formula & case & method & remark & result \\
\hline
amorphous In-Zn oxide (In:Zn = 1:2) & In atom (bonded to 5 O at 2.10 to 2.20 Å), defect-free, quenched sample 6 & r2SCAN with semicore states & such values missed their lab check, which had only other elements; a learned potential made the glass; the sign means little, as η is near 1 & indium-115 quadrupolar coupling C_Q -108 MHz \\
clean β-Si$_{3}$N$_{4}$(10$\bar{1}$0) slab & Cl atom (in Cl2Si; bonded to Si; one of 2 alike) of reacted SiCl4 (split into Cl2Si (on N) and 2 × Cl (on Si)), areal coverage of 0.76 per square nanometer & HSE06 ΔSCF on r2SCAN+rVV10 geometries & not checked against measurements; other products may be lower & Cl 2p3/2 binding energy minus that of Cl bonded to Si in gaseous SiCl$_{4}$ -1.01 eV \\